## CHOH adsorbed on the (0001) face of ruthenium with an existing adlayer of 1.3 EtCp/nm², supercell area of 1.59 nm²
optB88-vdW//rev-vdW-DF2 results
remark: the same calculation in rev-vdW-DF2 missed its lab check on clean surfaces; an adsorbed state may be short-lived
formation energy (against CH4(g), H2O(g) and H2(g)): 1.28 eV

## CCCHCHCCO(ads) on Mo(111)
optB88-vdW//rev-vdW-DF2 results
remark: the same calculation in rev-vdW-DF2 missed its lab check
formation energy (against CH4(g), H2O(g) and H2(g)): 4.65 eV